Simulation summary

amorphous indium gallium zinc oxide with an atomic ratio of In:Ga:Zn = 4:1:1, O atom (bonded to 1 In and 2 Ga; 3.46 Å from the defect) at an O vacancy (charge +2; the missing O was bonded to 3 In and 1 Zn; nearest metals In at 2.3 Å, In at 2.4 Å, In at 2.4 Å, Zn at 2.7 Å and Ga at 3.6 Å) by LAK on r2SCAN geometries (remark: such values missed their lab check; a learned potential made the glass; includes a lasting rearrangement of the glass) → ¹⁷O quadrupolar coupling constant C_Q 4.81 MHz
am-In2O3, O atom (bonded to 4 In; to 3 In without the defect; 3.32 Å from the defect) at interstitial H (charge +1; as a hydroxyl; nearest metals In at 2.5 Å, In at 2.6 Å, In at 2.7 Å, In at 2.7 Å and In at 2.7 Å) by DFT (r2SCAN) (remark: such values missed their lab check; a learned potential made the glass; the sign means little, as η is near 1) → ¹⁷O quadrupolar coupling constant C_Q 3.27 MHz, asymmetry parameter of the nuclear quadrupole interaction 0.94
amorphous indium gallium zinc oxide with an atomic ratio of In:Ga:Zn = 4:2:3, O atom (bonded to 3 In and 1 Ga; 2.54 Å from the defect) at an O vacancy holding one H (charge +1; as H on metal; the missing O was bonded to 3 In; nearest metals In at 2.1 Å, In at 2.2 Å, In at 2.4 Å, In at 3.1 Å and In at 3.2 Å) by LAK on r2SCAN geometries (remark: such values missed their lab check; a learned potential made the glass) → ¹⁷O quadrupolar coupling constant C_Q -2.05 MHz
amorphous indium gallium zinc oxide with an atomic ratio of In:Ga:Zn = 1:1:2, O atom (bonded to 2 Ga and 1 Zn; 2.60 Å from the defect) at an O vacancy holding one H (charge +1; as H on metal; the missing O was bonded to 2 Ga and 1 Zn; nearest metals Ga at 1.8 Å, Ga at 2.1 Å, Ga at 3.2 Å, Zn at 3.4 Å and Zn at 3.4 Å) by LAK on r2SCAN geometries (remark: such values missed their lab check; a learned potential made the glass; includes a lasting rearrangement of the glass) → ¹⁷O quadrupolar coupling constant C_Q 4.69 MHz